Computed values

With r²SCAN, we obtain for an O atom (neighbours Ga at 1.85 Å (which has 4 O), Ga at 1.85 Å (4 O), In at 2.26 Å (5 O); 2.37 Å from the defect) at an O vacancy (charge +2; the missing O was bonded to 2 Ga and 1 Zn; nearest metals Ga at 2.1 Å, Ga at 2.7 Å, Zn at 2.7 Å, Ga at 3.4 Å and Zn at 3.9 Å) in a-InGaZnO$_4$ (cooling rate 270 K/ps) (remark: not checked against measurements; a learned potential made the glass; without the cell's charged background, about 0.2 eV higher per unit of positive charge; with the core hole its sign may differ) an O 1s binding energy shift without final-state effects, relative to the O average in the defect-free film of 0.70 eV and an O 1s binding energy shift in the initial-state approximation, relative to the same atom without the defect of 0.64 eV.